First-principles data

Crystal & Case & Functional & Remark & Theoretical zone-centre energy gap of the cell prior to the molecule's arrival [eV] \\
\hline
Hf₂Si₂O₅N₂ in the amorphous state & reaction Hf-N + HCl → Hf-Cl + H-N of one molecule with one Hf-N bond, at one 2.06 Å bond picked for a low product, with the attacked Hf bonded to 5 O and 1 N, and the leaving N to 1 Si and 2 Hf at angles of 100° and 120° to the bond & PBE0-D3(BJ) on r2SCAN+rVV10 geometries & a learned potential made the glass & 5.42 \\